Calculated properties

r²SCAN gives SrSnTe2 in Pmn21 a bulk modulus B of 31 GPa. r2SCAN+rVV10 predicts that lutetium indium selenide (LuInSe2) in R-3m has a bulk modulus B of 45 GPa. r²SCAN predicts that lithium disilicate in Ccc2 has a bulk modulus B of 82 GPa. r2SCAN+rVV10 gives SrY2Al2Ge2Te3 in Cm a bulk modulus B of 50 GPa. r2SCAN+U gives Mn4HgY2Te4O24 in P-1 a bulk modulus B of 106 GPa. r²SCAN predicts that Zr2Si2SbSe in P4/nmm has a bulk modulus B of 114 GPa. GGA-PBEsol predicts that mercury zirconium nitride (HgZr4N3) in P63/mmc has a bulk modulus B of 192 GPa. r²SCAN predicts that ScHf9N12 in P2/m has a bulk modulus B of 229 GPa. r²SCAN predicts that V4Ba7KO16TeI in Cm has a bulk modulus B of 33 GPa. r²SCAN predicts that TiGeBi in P4/nmm has a bulk modulus B of 95 GPa. r²SCAN predicts that barium vanadium oxide (BaV8O21) in P-1 has a bulk modulus B of 68 GPa. r²SCAN gives Ca5Ir2ICl in R3m a bulk modulus B of 33 GPa. r²SCAN gives wadsleyite-type zinc silicate a bulk modulus B of 189 GPa. r2SCAN+rVV10 gives palladium platinum bismuth antimonide (Pd4PtBi3Sb) in P63/mmc a bulk modulus B of 115 GPa. r²SCAN gives the Ca-Sc-Pt compound CaSc8Pt10 in I4/m a bulk modulus B of 117 GPa. r2SCAN+U gives GeV2O6 in P42/mnm a bulk modulus B of 262 GPa. GGA-PBEsol gives Zr4N5H in Cm a bulk modulus B of 199 GPa. r2SCAN+U predicts that wurtzite CoO in P63mc has a bulk modulus B of 144 GPa. As measured, CoO (halite, Fm-3m) has a bulk modulus of 191 GPa (298 K, isothermal). r²SCAN gives Au8Sc6CaBaGe8 in P3 a bulk modulus B of 86 GPa. r²SCAN gives the Y-Ni-In compound YNi4In in F-43m a bulk modulus B of 148 GPa. r²SCAN gives TiSiAs in Pnma a bulk modulus B of 128 GPa. r2SCAN+rVV10 predicts that cristobalite-type phosphorus oxynitride in I212121 has a bulk modulus B of 60 GPa. Experimentally, PON (cristobalite-type, I-42d) has a bulk modulus of 80 GPa (298 K, rough Birch-Murnaghan fit to all P-V data, including above the 12-20 GPa transition, synchrotron X-ray diffraction compression). r²SCAN predicts that the Ba-Ni-Ga compound BaNi5Ga3 in Pmma has a bulk modulus B of 71 GPa. r²SCAN predicts that Ba2PbO3 in P213 has a bulk modulus B of 43 GPa.